We ran PBEsol on Ge6SnSi3C6 (#6) and found that its ΔE_f is 0.42 eV/atom.

When a neutral Ga-site vacancy (V_Ga) (site 5 of 8) in a sheet of Ga4Te2SeS (calculated in a cell of 32 atoms) is calculated with HSEsol (remark: doubtful), the IP is 5.73 eV.

When the (0 1 0) facet of Sr3Cu2O5 (#71) (t_film = 5.9 Å) is calculated with vdW-DF-cx (remark: doubtful: it includes the strain energy of another functional's geometry), the surface formation energy is 1.30 J/m^2.

When Sb2SeTe2 (#2) is calculated with MACE-MPA-0+D3(BJ) (machine-learned potential), the ΔE_f is -0.19 eV/atom.

When InGaNSb (#31) is calculated with r2SCAN, the ΔE_f is 0.00 eV/atom.

We ran r²SCAN+D3(BJ) on an Al substitutional on Ti (Al_Ti) in CdI2-type TiTe2 (site fraction 1/9) and found that its density of electronic states g(E) within roughly 0.4 eV on either side of the Fermi level is 0.401 states/eV per atom.

We ran vdW-DF3-opt2 on the (11-20) facet of Ca2TeCl2 (#164) (t_film = 9.0 Å) and found that its surface formation energy is 0.56 J/m^2.

We ran LDA on a neutral Cl vacancy in Fr2AgInCl6 (Fm-3m) (40-atom cell) (remark: doubtful) and found that its total spin moment per cell is 0.493 μB and its largest atomic spin magnetic moment is 0.144 μB.

We ran vdW-DF-cx on a N substitutional on O (N_O) in CaOF (#12) (N doping level: 12.5%) and found that its total spin moment per cell is 1 μB and its largest atomic spin magnetic moment is 0.638 μB.

We ran LDA on NiAs-type NbS (P63/mmc) (remark: doubtful: it includes the strain energy of another functional's geometry) and found that its ΔE_f is -1.22 eV/atom.

We ran SevenNet-0 (machine-learned potential) on the (10-11) facet of SrLa2 (#164) (t_film = 18.6 Å) and found that its surface formation energy is 0.21 J/m^2.

We ran PBEsol on a neutral Ni-site vacancy (V_Ni) (site 2 of 3) in Mg2LaNi9 (#166) (36-atom supercell, elemental reference states) and found that its E_form is 0.57 eV.

We ran EAM (force field) on CoNiCu (P4mm) and found that its arithmetic mean of the Voigt and Reuss shear moduli is 70.48 GPa, its Young's modulus E in the Hill approximation is 184.0 GPa, its elastic stiffness constant C11 is 281.6 GPa, its elastic stiffness constant C12 is 66.02 GPa, its elastic stiffness constant C13 is 130.3 GPa and its elastic stiffness constant C33 is 203.8 GPa.

When a (0001) slab of Fe2Al (parent-cubic {111} orientation, thickness of about 10 Å, with replacement of the outermost iron by chromium) is calculated with HSE06, the computed band gap is 0.00 eV.

We ran HISS on the (010) surface of NbW2Mo (Immm) (6.7 Å film) and found that its computed band gap is 0.00 eV.

We ran r²SCAN+rVV10 on an As substitutional on S (As_S) (site 1 of 2) in SnC2N2S2 (#2) (site fraction 1/8) and found that its a is 4.772 Å, its lattice parameter b is 5.728 Å, its unit-cell parameter c is 10.31 Å, its average distance from the impurity site to its closest neighbour is 1.851 Å and its relative change in volume per atom is 0.759 %.